Calculated properties

a-InGaZnO₄ (cooling rate 3 K/ps), Ga atom (bonded to 5 O; 3.52 Å from the defect) at an O vacancy (charge 0; the missing O was bonded to 3 In and 1 Zn; nearest metals In at 1.4 Å, In at 2.0 Å, In at 2.7 Å, Zn at 2.7 Å and Ga at 3.1 Å)
functional: LAK on r²SCAN geometries
remark: such values missed their lab check; a learned potential made the glass; it may ionize in a larger cell; the sign means little, as η is near 1
⁷¹Ga C_Q: 17.3 MHz

amorphous Ga₂O₃ (a-Ga₂O₃), Ga atom (bonded to 4 O; to 5 O without the defect; 1.97 Å from the defect) at an O vacancy (charge +2; the missing O was bonded to 3 Ga; nearest metals Ga at 1.7 Å, Ga at 2.0 Å, Ga at 2.0 Å, Ga at 3.0 Å and Ga at 3.5 Å)
functional: HSE06 on r²SCAN geometries
remark: such values missed their lab check; a learned potential made the glass; includes a lasting rearrangement of the glass
⁷¹Ga C_Q: -8.5 MHz